| Compound | System | Theory | Remark | net growth per cycle (GPC) of Rh at 100 °C [atoms/nm²] | net growth per cycle (GPC) of Rh at 300 °C [atoms/nm²] | net growth per cycle (GPC) of Rh at 400 °C [atoms/nm²] |
|---|---|---|---|---|---|---|
| thermal ALD growth of Rh on the Rh(100) surface by alternating (η5-C5H5)Rh(η4-C4H6) and H2 pulses | doses: 10 Pa for 2 s then 100 Pa for 10 s, with 5 s purges | a mean-field microkinetic model on r2SCAN+rVV10//rev-vdW-DF2 (worse than guessing on published processes) | this model missed its lab check; the precursor already loosens a ligand as it lands; the model has no sink for the precursor's carbon, so any that stays limits growth; self-limited growth | 1.7 | 1.2 | 1.3 |